Q: What does DFT (r2SCAN) give for Ag at the Σ9 (221)[1-10] symmetric tilt grain boundary in bcc Mo (substituting on the most compressed Mo site, one solute atom per 0.89 nm²) (remark: this method missed its lab check)?
A: The segregation energy from substitutional solution in bulk molybdenum (negative when the solute is bound) is -0.98 eV.

Q: What does ωB97X-D3(BJ) give for the gas-phase reaction RuO4 + SiH(OSiH3)3 → RuO2(OSi(OSiH3)3)(OH) (second reactant: a molecular model of a hydride; surface modeled: silica)?
A: The ΔrS(298 K, 1 bar) is -144.8 J/(mol K) and the zero-point vibrational energy contribution to the heat of reaction is 10.6 kJ mol⁻¹.

Task: estimate the rev-vdW-DF2 result for the reaction ScCp2* → Sc(Cp)* + (Cp)* on Al/Sc-terminated Al3Sc(111) (remark: this method missed its lab check).
Answer: activation energy (Ea) relative to the adsorbed reactant state 0.57 eV

Task: estimate the HSE06 on r2SCAN geometries result for bulk SnO2 (P42/mnm) in which H substitutes for 2.08 mol% of the O (dopant density 1.1×10²¹ cm⁻³) (periodic array of neutral dopants, at the undoped r2SCAN lattice, no spin-orbit coupling) (remark: not checked against measurements).
Answer: electron–dopant scattering potential (rms matrix element × cell volume) for states 0.65 Å⁻¹ apart and 1.50 eV from the band edge 210 eV Å³

Q: What does RPBE-D3//r2SCAN+rVV10 give for Si2Cl6(ads) on Si0.5Ge0.5(100)-(2×1)-Cl, with two Cl per dimer, one on each atom (coverage 0.82 per nm², intact) (remark: not checked against measurements; one random arrangement of the alloy)?
A: The adsorption energy, negative when adsorption is favourable is -0.34 eV.

Q: What does DFT (r2SCAN) give for Cl on O's site in amorphous In-Ga-Zn oxide (In:Ga:Zn = 2:2:1) (at an O site originally bonded to Ga at 1.93 Å, In at 2.09 Å, Zn at 2.15 Å, In at 2.15 Å) (remark: a learned potential made the glass; not checked against measurements; one site in one model; in a larger cell the conduction band may take its electrons; includes a lasting rearrangement of the glass)?
A: The (1-/1+) charge transition level below the CBM is -0.62 eV.

Q: What does LDA on r2SCAN+rVV10 geometries give for B in place of Al paired with Sc in place of Al at the 180° domain wall on (11-20) in wurtzite AlN (the armchair inversion boundary, charge 0, defect at (0.333, 0.667, 0) and (-0.667, -0.333, 0) of the non-polar parent's cell, one defect per 107 Å² of wall, wall moving held flat) (remark: not checked against measurements)?
A: The overall activation energy for the domain wall to cross the defect, easier direction is 2.177 eV, the maximum cumulative energy rise as the domain wall passes the defect, harder direction is 2.177 eV and the pristine-wall migration barrier for the same area of wall is 1.946 eV.

Q: What does ωB97M-V/SMD//B3LYP-D4 with 12 explicit outer waters and a learned potential's vibrations give for the aqueous conversion of [CeF(H2O)7]²⁺ (square antiprismatic, doublet) to [CeF(H2O)8]²⁺ (tricapped trigonal prismatic, doublet) (balanced by liquid water) (remark: not checked against measurements; unsure by about 10 kJ/mol; a structure keeps a stray imaginary mode)?
A: The standard Gibbs energy change (ΔG°, 25 °C) is 9.0 kJ mol⁻¹.

Q: What does optB88-vdW//r2SCAN+rVV10 give for an inhibitor layer of aniline (bound by aniline → C6H6N* + ½ H2) on bare W(110) surface (1.48 nm² cell) (remark: r2SCAN+rVV10 missed its lab check on layers' densities and losses; the full layer's count is a toss-up)?
A: The full-layer coverage, until sites run out or further molecules gain over 2.0 eV less than the first is 2.7 molecules per nm².

Q: What does r2SCAN+rVV10 give for a single Cl atom adsorbed on a suspended h-BN monolayer (remark: the carrier is lower when delocalised; the conduction band edge is a weakly bound state; such values missed their lab check)?
A: The (0/1+) charge transition level below the CBM is 6.09 eV.

Task: estimate the r2SCAN+rVV10 result for Pbca-HfO2 (antipolar orthorhombic polymorph) (clamped to the polar phase's (111) plane at -1% biaxial strain, in its own lowest orientation) (remark: not checked against measurements).
Answer: energy relative to the polar o-phase (Pca2_1) film -23.0 meV per formula unit

Task: estimate the r2SCAN+rVV10 result for the P21/c monoclinic phase of Hf0.5Zr0.5O2 with Eu dopants at 6.25% of cation sites and charge-neutralizing O vacancies at 1.56% of sites (stress-free, one quasi-random Hf15Zr15Eu2O63 cell) (remark: not checked against measurements).
Answer: tr(ε∞)/3 4.68

Task: estimate the scalar-relativistic r2SCAN result for an isolated pair of neutral Br and Cd atoms (lowest electronic state found, the interaction energy over the bare nuclei's repulsion) (remark: not checked against measurements).
Answer: Coulomb screening function at an internuclear distance of 2.2 Å -0.000122 and Coulomb screening function at an internuclear distance of 2.4 Å -0.000183

Q: What does r2SCAN-D4//ωB97X-D3(BJ) give for the gas-phase dissociative electron attachment e⁻ + SnMe3(vinyl) → SnMe2(vinyl)⁻ + CH3 (remark: not checked against measurements)?
A: The thermodynamic energy threshold E_thr at 0 K is 1.02 eV.

Task: estimate the ωB97X-D3(BJ) result for the gas-phase reaction HfCpCl3 + Si(OCH3)(OSiH3)3 → Hf(OSi(OSiH3)3)Cl3 + cyclo[CH(CH3)CHCHCHCH] (second reactant: a molecular model of a methoxy group; surface modeled: silica) (remark: another of the model's groups binds in the highest saddle, which may lie too low).
Answer: entropy of activation at 298 K and 1 bar (singlet pathway, from separated reactants) -253.3 J/(mol K) and zero-point energy of the singlet transition state relative to the separated reactants -2.0 kJ mol⁻¹

Q: What does hybrid DFT (HSE06) give for a pair made of a N-on-C substitution and a Si vacancy defect in 4H-silicon carbide (P63mc) (in its lowest form at each charge) (remark: not checked against measurements)?
A: The (2-/1-) charge transition level above the VBM is 2.33 eV, the d(ET − EV)/dp, -1/-2 level is 6 meV/GPa and the pressure coefficient of EC − ε(-1/-2) is -4 meV/GPa.

Task: estimate the BEEF-vdW on rescaled rev-vdW-DF2 geometries result for substitutional Ru at the Ti site 4.0 Å below the Al-terminated Al3Ti(110) surface (remark: the same calculation in rev-vdW-DF2 missed its lab check on pure metals).
Answer: Ru-for-Ti substitution energy vs. solid ruthenium and titanium -0.25 eV

Task: estimate the HSE06 on r2SCAN+rVV10 geometries result for a free-standing (110) film of 8 cation layers cut from monoclinic (P21/c) ZrO2 (with 1 × (3 O replaced by 2 N) on each face per 39 Å² cell) (remark: this method missed its lab check; the k-mesh can miss a band edge).
Answer: mean bulk-based ionization potential (IP) of the top and bottom surfaces 6.50 eV

Q: What does HSE06 on r2SCAN geometries give for an O atom (neighbours Ga at 1.75 Å (which has 4 O), Zn at 1.90 Å (4 O), In at 2.16 Å (4 O); 3.3 Å from the defect) at an O vacancy holding one H (charge -1; as H on metal; the missing O was bonded to 2 In and 2 Zn; nearest metals In at 1.7 Å, Zn at 1.8 Å, In at 2.1 Å, Zn at 2.3 Å and Ga at 3.4 Å) in amorphous InGaZnO4 with a low mass density of 5.24 g cm⁻³ (remark: such values missed their lab check; a learned potential made the glass; it may ionize in a larger cell; metals trap two of the electrons, and in HSE06 such forms are almost never as stable as charge +1)?
A: The ¹⁷O C_Q is 4.84 MHz and the η (EFG) is 0.62.

Q: What does HSE06 ΔSCF give for a Ga atom (bonded to 4 As at 2.47 to 2.48 Å; 9.3 Å into the In0.5Ga0.5As from the interface) in a stack of Al2O3 on In0.5Ga0.5As(001) (cation-term.) (remark: atoms' shifts narrowly missed their lab check; one small model of the interface; the alloy is an ordered stand-in)?
A: The Ga 2p core-level shift with respect to the mean binding energy in the In0.5Ga0.5As interior is 0.00 eV.

Q: What does harmonic transition-state theory on rev-vdW-DF2 give for CH3CHCH2* → CH3CHCH* + H* on Al/Rh-terminated RhAl(110) (remark: this method missed its lab check on barriers)?
A: The log10(kf/s⁻¹) at 200 °C is 7.7, the log10(kf/s⁻¹) at 300 °C is 8.6, the log10(kf/s⁻¹) at 400 °C is 9.3, the log10 of the backward rate constant in site⁻¹ s⁻¹ at 300 °C and unit coverages is 9.0 and the log₁₀ of the surface reaction probability per collision from the gas phase at 300 °C is -0.3.

Task: estimate the a collision-limit estimate on r2SCAN-D4//PBE0-D3(BJ) result for the gas-phase reaction GeMe3(NHMe) → GeMe3 + NHMe (remark: not checked against measurements).
Answer: log10(k∞,max/s⁻¹) at 200 °C -15.7, log10(k∞,max/s⁻¹) at 300 °C -9.7 and log10(k∞,max/s⁻¹) at 400 °C -5.5

Q: What does RPBE on r2SCAN+rVV10 geometries give for a single Co adatom on suspended graphene with one C vacancy, biaxially stretched by 2% (remark: the same calculation in r2SCAN+rVV10 missed its lab check)?
A: The E_bind at the most favourable binding site, free-atom reference, positive when bound is 7.23 eV, the energy of the transition state for crossing the sheet, with the free atom as zero is -5.09 eV, the lowest-energy-site energy with respect to an adatom on the pristine monolayer is -6.79 eV and the energy relative to an adatom on the pristine sheet at the transition state for passing through is -4.65 eV.

Q: What does harmonic transition-state theory on rev-vdW-DF2 give for the reaction Ru(tmm)(CO)2* → Ru(tmm)(CO)* + CO* on Ru(10-11) (tmm: trimethylenemethane) (remark: this method missed its lab check on barriers)?
A: The log10(kf/s⁻¹) at 200 °C is 10.0, the log10(kf/s⁻¹) at 300 °C is 10.7, the log10(kf/s⁻¹) at 400 °C is 11.2 and the log10 of the backward rate constant in site⁻¹ s⁻¹ at 300 °C and unit coverages is 6.7.